Simulation summary

H interstitial near the 4H-SiC(11-20)/nitrided SiO2 interface, 3.7 Å into the 4H-SiC from interface 1, bonded to 1 C + 1 Si at charge +1, bonded to 3 Si at charge -1, Fermi level at the VBM of 4H-SiC, against H2 molecules | DFT (r2SCAN) (remark: one site in one model; not checked against measurements) | formation energy (charge +1): 0.93 eV | formation energy (charge 0): 2.91 eV | formation energy (charge -1): 3.83 eV
CHCN on the Al/Cu-terminated (101) facet of the θ phase of CuAl2 | RPBE//rev-vdW-DF2 (remark: the same calculation in rev-vdW-DF2 missed its lab check) | formation energy (against CH4(g), NH3(g) and H2(g)): 3.77 eV
CH2CH2OH adsorbed on Ru(0001) precovered with 1.3 dmpd per nm², 1.59 nm² cell, dmpd: 2,4-dimethylpentadienyl | RPBE//rev-vdW-DF2 (remark: the same calculation in rev-vdW-DF2 missed its lab check on clean surfaces) | formation energy (against CH4(g), H2O(g) and H2(g)): 2.69 eV
HCO on (211)-oriented iridium with a preadsorbed MeCp density of 1.6 × 10¹⁴ cm⁻², slab area 1.82 × 10⁻¹⁴ cm² per cell | RPBE//rev-vdW-DF2 (remark: the same calculation in rev-vdW-DF2 missed its lab check on clean surfaces) | formation energy (against CH4(g), H2O(g) and H2(g)): 1.22 eV
CH3O adsorbed on O-precovered Rh(111) with 11.9 O atoms per nm², slab area 1.01 × 10⁻¹⁴ cm² per cell | optB88-vdW//rev-vdW-DF2 (remark: the same calculation in rev-vdW-DF2 missed its lab check on clean surfaces) | formation energy (against CH4(g), H2O(g) and H2(g)): 1.54 eV | change in adsorption energy from the clean surface (positive if weaker): 0.78 eV
AlHI adsorbate on NiAl(100), Al-terminated | rev-vdW-DF2 (remark: this method missed its lab check; some starts fell apart, so it may be short-lived) | formation energy (against Al(s) and HI(g)): -2.46 eV
CH2C(CH2)NC(CH2)N on (010)-oriented NiSi with a mixed Ni/Si terminating layer (crystal axes chosen so that b < a < c) | optB88-vdW//rev-vdW-DF2 (remark: the same calculation in rev-vdW-DF2 missed its lab check; the surface itself rearranges) | formation energy (against CH4(g), NH3(g) and H2(g)): 4.63 eV